DFT results

[DFT (PBEsol)] SnGe4S4Te in Cm, neutral S vacancy (site 1 of 4), 30-atom cell: calculated gap between filled and empty levels = 0.000 eV
[DFT (LDA)] stannite Cu2CdSiTe4 in I-42m, no. 121, Sb_Cu defect, 1 in 8: calculated gap between filled and empty levels = 0.107 eV
[DFT (PBEsol)] rock-salt cadmium sulfide in Fm-3m, no. 225, W_Cd defect, 1 in 16 (remark: doubtful: the moment doesn't fit the electron count, so bands are partly filled on this k-mesh): calculated gap between filled and empty levels = 0.000 eV
[DFT (PBEsol)] ordered Cd0.4Zn0.6O in Imm2, no. 44, Al_Zn defect (site 1 of 2), 1 in 9: calculated gap between filled and empty levels = 0.000 eV
[LDA (VWN)] galena (lead sulfide) in Fm-3m, no. 225, Pd_Pb defect, 1 in 16: calculated gap between filled and empty levels = 0.000 eV
[hybrid DFT (HSE06)] Pd3AgS4 in P42/m, no. 84, B_S defect, 1 in 16: calculated gap between filled and empty levels = 0.000 eV
[hybrid DFT (HSE06)] Ga7N2P4As in Cm, no. 8, Sb_P defect (site 1 of 4), 1 in 12 (remark: doubtful: the cell isn't fully relaxed): calculated gap between filled and empty levels = 0.082 eV
[LDA+U] spinel GeCu2O4 in I41/amd, no. 141, Mo_Cu defect, 1 in 8 (remark: doubtful: the moment doesn't fit the electron count, so bands are partly filled on this k-mesh): calculated gap between filled and empty levels = 0.000 eV
[hybrid DFT (HSE06)] ordered In0.4Ga0.6P in C2, no. 5, neutral P_i defect, 30-atom cell: calculated gap between filled and empty levels = 0.801 eV, net spin moment of the cell = 1 μB, largest spin moment on one atom = 0.209 μB
[r²SCANh] MgCdZnO3 in C2/m, no. 12, Ag_Mg defect, 1 in 6: calculated gap between filled and empty levels = 1.124 eV, net spin moment of the cell = 1 μB, largest spin moment on one atom = 0.458 μB
[optPBE-vdW] Ni3Pb2S2 in R-3m, no. 166, Ga_Ni defect, 1 in 12: calculated gap between filled and empty levels = 0.000 eV
[hybrid DFT (HSE06)] stannite Cu2ZnGeTe4, Si_Te defect, 1 in 16: calculated gap between filled and empty levels = 0.000 eV
[DFT (LDA)] Al2S2Se in I41md, no. 109, neutral V_Al defect, 40-atom cell: calculated gap between filled and empty levels = 0.361 eV
[SG4] Pb7SnS8 in P4/mmm, As substituting for S (site 3 of 4), 1 in 16: calculated gap between filled and empty levels = 0.000 eV
[DFT (PBEsol)] MgCu2SiS4 in Pmn21, no. 31, W_Mg defect, 1 in 4: calculated gap between filled and empty levels = 0.156 eV
[SOGGA] ZB indium arsenide, B_In defect, 1 in 16: calculated gap between filled and empty levels = 0.000 eV
[r²SCAN+SOC] ordered CdSnAs1.5Sb0.5 in C2, no. 5, P_As defect (site 1 of 2), 1 in 12: calculated gap between filled and empty levels = 0.021 eV
[DFT (PBEsol)] ordered Sn0.125Ge0.125Si0.75 in Pmm2, no. 25, neutral V_Si defect (site 3 of 6), 32-atom cell: calculated gap between filled and empty levels = 0.000 eV
[PBEsol+D3(BJ)] BaMgSi in Pnma, no. 62, Cu_Mg defect, 1 in 8: calculated gap between filled and empty levels = 0.000 eV
[DFT (PBEsol)] ordered Ga0.75Al0.25Sb in Pm, no. 6, neutral V_Sb defect (site 2 of 4), 32-atom cell: calculated gap between filled and empty levels = 0.000 eV
[vdW-DF2] YHfCoAs2 in P63mc, no. 186, neutral As_Hf defect, 30-atom cell: calculated gap between filled and empty levels = 0.000 eV
[hybrid DFT (HSE06)] hexagonal gallium(III) sulfide in P61, no. 169, Ge_Ga defect (site 2 of 2), 1 in 12: calculated gap between filled and empty levels = 0.000 eV
[DFT (PBEsol)] HgP2 in P63/mmc, Ag substituting for Hg, 25% Ag: calculated gap between filled and empty levels = 0.000 eV
[hybrid DFT (HSE06)] Sr3V2O8 in R-3m, In substituting for Sr (10-fold site), 16.7% In: calculated gap between filled and empty levels = 0.000 eV